monoclinic hafnium oxide, substitutional Lu on the Hf site paired with substitutional Zr on the Hf site (Lu$_{Hf}$–Zr$_{Hf}$), charge +1, spin 1, about C1 symmetry, nucleus: Lu with 7 O at 2.13 to 2.43 Å, part of the defect, 2.25 Å from the atom with the most spin by HSE06 (remark: the isotropic part lacks core polarization) -> smallest-magnitude principal ¹⁷⁵Lu hyperfine value -9.11 MHz, principal ¹⁷⁵Lu hyperfine value (middle in size) -21.2 MHz, principal ¹⁷⁵Lu hyperfine value (largest in size) -24.9 MHz